First-principles data

| crystal | space group | system | functional | net spin moment [μ_B/atom] |
|---|---|---|---|---|
| CdI2-type CoBr2 | - | - | PBE | 0.99 |
| FeTaO4 | F222 | - | PBEsol | 0.00 |
| Fe2LaSrO5 | Pmc21 | - | r2SCAN | 0.11 |
| NiFeO2 | C2/m | ε = +1% along [010], all other strain components zero | LDA | 0.00 |
| RhCo4Ni2 | R3m | - | PBE | 1.25 |
| NbFeAs2Cl2 | P-6m2 | ↑↓↑↓ spin stacking of (10-10) planes | PBE+D3(BJ) | 0.00 |
| Co3Cu3Sn2 | Pmm2 | - | PBE | 0.26 |
| Bi2MnSe4 | R-3m | - | optB88-vdW | 0.71 |